Calculated properties

transition-state theory on optB88-vdW//r²SCAN+rVV10 predicts that tetrakis(dimethylamido)hafnium adsorbed on a full inhibitor layer of 1,2-ethanedithiol (bound by ethanedithiol + OH* → C2H5S2* + H2O; 3.3 per nm²) on a-HfO2 (6.7 OH/nm²) (1.19 nm² supercell) (remark: not checked against measurements; one patch of a glass that a learned potential made; with estimated vibrations) has an Arrhenius activation energy of molecular desorption at 250 °C of 0.98 eV, a log10 of the molecular desorption rate constant in s⁻¹ at 150 °C of 8.8, a log10 of the molecular desorption rate constant in s⁻¹ at 250 °C of 11.0 and a log10 of the molecular desorption rate constant in s⁻¹ at 350 °C of 12.5.
r²SCAN+rVV10 gives the reaction Ru(tmm)(CO)3 → C7H5O3Ru* + H* (by C-H scission; Ru(tmm)(CO)3 = tricarbonyl(trimethylenemethane)ruthenium) at a full inhibitor layer of aniline (bound by aniline → C6H6N* + ½ H2; 2.7 per nm²) on pristine W(110) (1.48 nm² supercell) (remark: an unconfirmed saddle) a C–H distance between the reacting atoms in the transition state of 1.36 Å, a H–W distance between the reacting atoms in the transition state of 1.95 Å and a C–W distance between the reacting atoms in the transition state of 2.29 Å.
rev-vdW-DF2//r²SCAN+rVV10 predicts that an inhibitor layer of diethyl disulfide (bound by Et2S2 → 2 C2H5S*) on pristine Cu(111) (1.48 nm² supercell) (remark: r2SCAN+rVV10 missed its lab check on layers' densities and losses) has a saturation coverage, until sites run out or further molecules gain over 1.3 eV less than the first of 2.7 molecules per nm².
optB88-vdW//r²SCAN+rVV10 gives the reaction Mo(CO)6 → Mo(CO)5* + CO* at a full inhibitor layer of acetic acid (bound by AcOH → C2H3O2* + ½ H2; 5.6 per nm²) on pristine (100) surface of TiN (1.78 nm² supercell) (remark: not checked against measurements) an E_TS − E(separated reactants) of 1.05 eV, a transition-state energy relative to the adsorbed state of 1.67 eV, a shift of the transition-state energy by the inhibitor, inhibited less uninhibited surface, each at its best site of 1.87 eV and a reaction energy to the adsorbed products, relative to the separated reactants of 0.80 eV.
transition-state theory on r²SCAN+rVV10 gives (cyclopentadienyl)tris(dimethylamido)hafnium adsorbed on a full inhibitor layer of CF3COOH (bound by CF3COOH + OH* → C2O2F3* + H2O; 3.4 per nm²), less one molecule per cell, on a-SiO2 (4.1 OH/nm²) (1.45 nm² supercell) (remark: not checked against measurements; one patch of a glass that a learned potential made; the slab has a lower form; with estimated vibrations) an Arrhenius activation energy of molecular desorption at 250 °C of 0.69 eV, a log10 of the prefactor of molecular desorption in s⁻¹ at 250 °C of 19.1, a log10 of the molecular desorption rate constant in s⁻¹ at 150 °C of 10.9 and a log10 of the molecular desorption rate constant in s⁻¹ at 250 °C of 12.5.
transition-state theory on r²SCAN+rVV10 predicts that HfCl4 adsorbed on a full inhibitor layer of imidazole (bound by imidazole → C3H3N2* + ½ H2; 4.4 per nm²), less one molecule per cell, on pristine Ru(0001) (1.57 nm² supercell) (remark: not checked against measurements; with estimated vibrations) has an Arrhenius activation energy of molecular desorption at 250 °C of 2.65 eV, a log10 of the prefactor of molecular desorption in s⁻¹ at 250 °C of 17.6, a log10 of the molecular desorption rate constant in s⁻¹ at 150 °C of -13.9, a log10 of the molecular desorption rate constant in s⁻¹ at 250 °C of -7.9 and a log10 of the molecular desorption rate constant in s⁻¹ at 350 °C of -3.8.